| crystal | case | method | remark | result |
|---|---|---|---|---|
| aqueous-phase rupture of the Ge–O linkage in Ge(OH)3-OSiH3, a cluster mimicking the oxide on SiGe, by the OH⁻ anion | 3 additional explicit H₂O, etchant at 1 mol L⁻¹, associative reaction path | ωB97M-V/SMD//B3LYP-D4 | this method missed its lab check | electronic energy of the entrance-channel complex relative to the separated-reactant asymptote -90.7 kJ mol⁻¹; electronic energy of TS1 (Ge–O bond formation and H transfer) relative to the separated reactants -60.6 kJ mol⁻¹; ΔE_elec of the intermediate (adduct) vs. separated reactants -114.7 kJ mol⁻¹; electronic energy of TS2 (Ge-O bond cleavage) relative to the separated reactants -79.5 kJ mol⁻¹; electronic energy of the post-reactive complex measured from the reactants at infinite separation -96.4 kJ mol⁻¹ |
| the aqueous cleavage of the Si-C bond of Si(OH)3-CH2NH2 (a cluster model of a low-k film, as made or after a plasma) by OH⁻ | 3 further explicit waters, etchant at 1 mol/L, associative path | ωB97M-V/SMD//B3LYP-D4 | this method missed its lab check | electronic energy of the entrance-channel complex relative to the separated-reactant asymptote -93.6 kJ mol⁻¹; TS1 electronic energy relative to the free reactants (Si-O bond forms) -14.7 kJ mol⁻¹; ΔE_elec of the intermediate (adduct) vs. separated reactants -35.7 kJ mol⁻¹; ΔE(TS2, Si–C cleavage + H transfer) vs. separated reactants 14.1 kJ mol⁻¹; electronic energy of the post-reactive complex measured from the reactants at infinite separation -191.5 kJ mol⁻¹ |
| H3O⁺-mediated In–Sb bond hydrolysis in InCl2(H2O)–SbH2 (InSb cluster model) in aqueous solution | extra explicit H2O: 3, etchant: 1 mol/L, reaction type: hydrolysis | ωB97M-V/SMD//B3LYP-D4 | this method missed its lab check; includes the metal's uptake of water; the metal may hold too few waters | electronic energy of the entrance-channel complex relative to the separated-reactant asymptote -48.9 kJ mol⁻¹; electronic energy of the first transition state relative to the separated reactants (2 H transfers) 49.3 kJ/mol; electronic energy of the intermediate relative to the separated reactants (with the bond whole and no new group other than water on the metal) -23.4 kJ/mol; electronic energy of the post-reactive complex measured from the reactants at infinite separation -30.1 kJ mol⁻¹ |
| aqueous-phase Al–N bond scission by HF + H3O⁺ in the AlN model cluster Al(OH)2(H2O)-NHAl(OH)2(H2O) | route starting with metal binding of the new group, in 1 M pre-associated etchant with 3 extra explicit solvent waters | ωB97M-V/SMD//B3LYP-D4 | this method missed its lab check; includes the metal's uptake of water; the metal may hold too few waters; forms with a further bridge, which can be much lower, were left out | electronic energy of the entrance-channel complex relative to the separated-reactant asymptote -167.1 kJ mol⁻¹; electronic energy of TS1 (Al–F bond formation and H transfer) relative to the separated reactants -93.1 kJ mol⁻¹; ΔE_el of the intermediate vs. separated reactants (scissile bond intact, new non-aqua ligand on the metal) -204.5 kJ mol⁻¹; ΔE(TS2, Al–N cleavage + H transfer) vs. separated reactants -124.4 kJ mol⁻¹; electronic energy of the post-reactive complex measured from the reactants at infinite separation -221.5 kJ mol⁻¹ |